First-principles data

Task: estimate the r2SCAN+rVV10 result for a-Si₁₈.₂B₉.₅Al₈.₇O₆₃.₆ (remark: a learned potential made the glass).
Answer: gravimetric density 2.298 g/cm³, E 65.4 GPa, mean cation coordination number 3.78, average bond distance 1.605 angstrom and formation energy per atom (E_form) -2.89 eV per atom

Task: estimate the r2SCAN with HSE06's shift result for a-Si₀.₆H₀.₂₂N₀.₁₈ (ρ = 2.321 g/cm³) (remark: a learned potential made the glass; this method failed a lab check: refractive index).
Answer: refractive index at 633 nm 3.359

Task: estimate the DFT-HSE06 result for amorphous Ge15Si15Sb14Te43.1Se12.9 (remark: a learned potential made the glass).
Answer: theoretical Eg excluding tail states 1.56 eV

Task: estimate the r2SCAN with HSE06's shift result for a-Ge₅Se₈₂Si₁₃ (remark: a learned potential made the glass; this method failed a lab check: Tauc gap, between like materials).
Answer: theoretical Tauc gap 1.79 eV